Bi2O3 (space group R-3c) / vdW-DF2 / calculated minimum direct band gap 2.458 eV [experiment: Bi2O3 (β, tetragonal, P-421c): band gap = 2.58 eV]
ramsdellite titania (space group Pnma, no. 62), -1.2% isotropic strain within the (100) plane / r²SCAN+D3(BJ) / calculated minimum direct band gap 3.116 eV [experiment: unstrained TiO2 (anatase, I41/amd): smallest direct gap = 3.5 eV]